Compound  Case  Theory  Remark  Result
thermal-mode ALD of HfN, step 1 HfF4, step 2 N2H4, on the HfN(100) growth surface with both Hf and N in the terminating layer  doses: 10 Pa for 2 s then 100 Pa for 10 s, with 5 s purges  a mean-field microkinetic model on optB88-vdW//rev-vdW-DF2 (worse than guessing on published processes)  this model missed its lab check; the model lacks some of a nitride's states, so a lack of growth may be false; saturation is unsure, as dense layers rebuild the surface; no growth of HfN; that may be false, as this functional puts deposition too far uphill  net Hf growth per cycle (100 °C) 0.00 atoms/nm²; net N growth per cycle (100 °C) 0.00 atoms/nm²; net Hf growth per cycle (200 °C) 0.00 atoms/nm²; net N growth per cycle (200 °C) 0.00 atoms/nm²; net Hf growth per cycle (300 °C) 0.00 atoms/nm²; net N growth per cycle (300 °C) 0.00 atoms/nm²
thermal ALD of HfSi on Si-terminated HfSi(210) (axes b < c < a) from Hf(N(CH3)2)3Cp, then Si3H8  doses: 10 Pa for 2 s then 100 Pa for 10 s, with 5 s purges  a mean-field microkinetic model on r²SCAN+rVV10//rev-vdW-DF2 (worse than guessing on published processes)  this model missed its lab check; the model has no sink for the precursor's carbon, so any that stays limits growth; no growth of HfSi, with solid SiC favoured; that may be false, as this functional puts deposition too far uphill  net Hf growth per cycle (100 °C) 0.00 atoms/nm²; net Si growth per cycle (100 °C) 0.00 atoms/nm²; net Hf growth per cycle (200 °C) 0.00 atoms/nm²; net Si growth per cycle (200 °C) 0.00 atoms/nm²; net Hf growth per cycle (300 °C) 0.00 atoms/nm²; net Si growth per cycle (300 °C) 0.00 atoms/nm²